1. dication [TiF(H2O)5]²⁺ in water, octahedral, one unpaired electron: ωB97M-V/SMD//B3LYP-D4 with 12 explicit outer waters combined IAO charge of all outer-sphere H2O molecules 0.81 e